Simulation summary

1. GaS in P6$_3$mc, no. 186: PBE+D2 (remark: doubtful: it includes the strain energy of another functional's geometry) energy relative to the P$\bar{6}$m2 phase -0.13 meV/atom
2. TiCo in R$\bar{3}$m, no. 166: LDA (remark: doubtful: it includes the strain energy of another functional's geometry) energy relative to the P$\bar{6}$m2 phase -52.16 meV/atom
3. gamma-InSe in R3m: LDA (remark: doubtful: it includes the strain energy of another functional's geometry) energy relative to the P$\bar{6}$m2 phase -0.67 meV/atom
4. NiFe in Pm$\bar{3}$m, no. 221: MACE-MPA-0 (machine-learned potential) energy relative to the P$\bar{6}$m2 phase 46.39 meV/atom
5. ZrTiN$_2$ in P4/mmm, no. 123: LDA (remark: doubtful: it includes the strain energy of another functional's geometry) energy relative to the P$\bar{6}$m2 phase -46.75 meV/atom
6. AlN in P$\bar{6}$m2, no. 187, WC-type before relaxation: PET-MAD-S 1.6 (machine-learned potential) (remark: doubtful: it includes the strain energy of another functional's geometry) energy relative to the P$\bar{6}$m2 phase 271.6 meV/atom
7. BN in P$\bar{6}$m2, no. 187, WC-type before relaxation: SevenNet-0 (machine-learned potential) (remark: doubtful: it includes the strain energy of another functional's geometry) energy relative to the P$\bar{6}$m2 phase 2674 meV/atom
8. 6H-SiC in P63mc, started as P63mc (form 2): LDA (remark: doubtful: it includes the strain energy of another functional's geometry) energy relative to the P$\bar{6}$m2 phase -2105 meV/atom